Simulation summary

Task: estimate the r2SCAN+rVV10 result for Ca2LaRuO6 (space group Pc).
Answer: volume per atom 13 A^3/atom

Task: estimate the G₀W₀@r2SCAN result for HgCd2Te3 (space group Cc).
Answer: G0W0-corrected r2SCAN minimum direct band gap 1.01 eV and minimum direct gap minus fundamental gap from G0W0 on top of r2SCAN 0.00 eV

Q: What does r2SCAN meta-GGA give for NbTi₈ (space group #139)?
A: The ΔEf is 0.1 eV per atom.

Task: estimate the r2SCAN meta-GGA result for hexagonal InSc₃(303̄1) surface.
Answer: surface energy 1.3 J m-2

Q: What does r2SCAN meta-GGA give for the (10-11) surface of Hf6InN (space group R-3)?
A: The vacuum work function is 3.8 eV.

Q: What does r2SCAN+rVV10 give for the (11-2) surface of BiTeSe4 (space group P2/m) (remark: perhaps lowered by a distortion)?
A: The surface energy is 0.2 J m-2.

Task: estimate the diffusion Monte Carlo on cohesion (with LDA's fixed nodes) result for B₃KO₉Sr₄ (space group #40).
Answer: diffusion Monte Carlo cohesive energy 5.98 eV per atom

Q: What does r2SCAN meta-GGA give for AsMo₂S₂ (space group #11)?
A: The compression modulus is 107 GPa.

Task: estimate the r2SCAN meta-GGA result for AsMnNi₆ (space group #123).
Answer: μ_0M (r2SCAN) 0.91 T, magnetic anisotropy field μ₀H_K calculated self-consistently with r²SCAN -0.5 T, self-consistent r2SCAN energy-product limit 0 kJ/m³ and hardness parameter κ from self-consistent r2SCAN calculations 0.00

Task: estimate the a photovoltaic cell's simulation (drift-diffusion, with HSE06's gap and AMSET on r2SCAN's bands) result for BiNa₃O₃ (space group #217).
Answer: power conversion efficiency (PCE) under sunlight 0 %

Task: estimate the r2SCAN meta-GGA result for ErInIr(303̄2) surface (space group #189).
Answer: surface energy 1.3 J m-2

Task: estimate the r2SCAN meta-GGA result for Al₈Cr₄Tb (space group #139).
Answer: volume per atom 16 A^3/atom

Q: What does r2SCAN meta-GGA give for Ti3TaIn2N2 (space group P3m1)?
A: The G is 98 GPa and the Young's modulus E is 245 GPa.

Q: What does optB86b-vdW give for Bi₂S₃Sb₂ (space group #166)?
A: The volume per atom is 27 A^3/atom.

Task: estimate the HSE06 hybrid DFT result for BaF₆KLiZn (space group #216).
Answer: calculated direct gap Eg^dir 8.29 eV and calculated band gap including spin-orbit coupling 8.28 eV

Task: estimate the diffusion Monte Carlo on cohesion (with LDA's fixed nodes) result for MgAl2S4 (space group Fd-3m).
Answer: diffusion Monte Carlo cohesive energy 4.32 eV per atom